{"formula": "NbNi4Ag", "sg": "F-43m, #216", "xc": "r2SCAN", "mean Bader charge on niobium atoms [e]": 1.38, "mean Bader charge on nickel atoms [e]": -0.29, "mean Bader charge on silver atoms [e]": -0.23}
{"formula": "LaYAgAu", "sg": "F-43m, #216", "xc": "r2SCAN", "DOS at the Fermi level (SOC included) [per eV per atom]": 0.58}
{"formula": "K2ZrTeO6", "sg": "Fm-3m, #225", "xc": "HSE06", "calculated smallest valence-to-conduction band separation at the same k-point [eV]": 4.19, "calculated electronic band gap Eg with SOC included [eV]": 4.16, "calculated min. direct gap (incl. SOC) [eV]": 4.20}
{"formula": "Ta2VW5", "sg": "I4/mmm", "xc": "r2SCAN", "absolute value of eQV_zz/h at the vanadium nucleus [MHz]": 0.733, "max. NQR freq. (V) [MHz]": 0.157}
{"formula": "Au6Al2Ge", "sg": "C2/m", "xc": "r2SCAN", "L* (CIELAB colour)": 87, "a* value": 1, "CIELAB b*": 4, "chroma C*": 4}
{"formula": "Ti3MoGa4", "sg": "Pmn21", "xc": "r2SCAN", "interband contribution to ε2 at 0.5 eV": 79, "interband contribution to ε2 at 0.75 eV": 47, "interband contribution to ε2 at 1 eV": 37, "interband contribution to ε2 at 1.25 eV": 27, "interband contribution to ε2 at 1.5 eV": 24, "interband contribution to ε2 at 2 eV": 22}
{"formula": "PbCuCmSe3", "sg": "Cmcm, #63", "xc": "r2SCAN+rVV10", "energy separation to the next valence band of the same spin [eV]": 0.00}
{"formula": "PrOs4Sb12", "sg": "Im-3", "xc": "r2SCAN", "nearest-neighbour bond length d(Os–Sb) [angstrom]": 2.64, "nearest-neighbour bond length d(Pr–Sb) [angstrom]": 3.51}